Computed values

| Compound | Space group | System | Functional | Result |
|---|---|---|---|---|
| monoclinic Rh$_{2}$NiCu | Cm, monoclinic | ε = +1.5% along [100], all other strain components zero | LDA | nearest-neighbor distance averaged over all atoms 2.541 Å; minimum first-shell coordination distance d$_{min}$ of Cu 2.552 Å; longest Cu bond length in the first coordination shell 2.626 Å |
| A15 V$_{3}$As | - | +1% (110) biaxial strain | PBEsol | density 7.307 g cm⁻³; nearest-neighbor distance averaged over all atoms 2.407 Å; minimum first-shell coordination distance d$_{min}$ of As 2.604 Å; longest As bond length in the first coordination shell 2.635 Å; strain along the (110) plane normal -0.743 % |
| tetragonal ScAlN$_{2}$ | P4/mmm, tetragonal | - | PBEsol | computed lowest direct band-gap energy E$_{dir}$ 0.575 eV |
| trigonal TaWAl$_{10}$ | P312, trigonal | -1.2% axial strain in the [11$\bar{2}$0] direction | PBE | computed bandgap energy 0.00 eV |
| cubic Ni$_{2}$AgGe | Fm$\bar{3}$m, cubic | - | r2SCAN | computed bandgap energy 0.00 eV |
| In3GaSe3S | P3m1 | - | PBEsol+D3 | computed bandgap energy 0.31 eV |
| tetragonal Rb$_{2}$NaBiCl$_{6}$ | P4/mmm, tetragonal | - | PBE | mean atomic volume 34.1 Å^3/atom |
| rhombohedral Li$_{2}$BiNbO$_{6}$ | R$\bar{3}$, rhombohedral | - | PBE | mean atomic volume 11.6 Å^3/atom |
| SrMn2O4 | Fddd | on the lattice of CaMn2O4 | PBE | nearest-neighbor distance averaged over all atoms 1.964 Å; mean Sr-site bond distance (CN = 4) 2.350 Å |
| HgZn4Te5 | I-4 | - | PBE | directionally averaged hole effective mass (harmonic mean) 0.151 m_0 |
| monoclinic InGa$_{5}$P$_{3}$As$_{3}$ | Cm, monoclinic | -1.5% (001) biaxial strain | PBEsol+D3(BJ) | electron effective mass m* 0.10 m_0 |
| orthorhombic WMo | Amm2, orthorhombic | - | optB86b-vdW | density of states N(E) averaged over approximately E$_{F}$ ± 0.2 eV 0.543 states/eV per atom |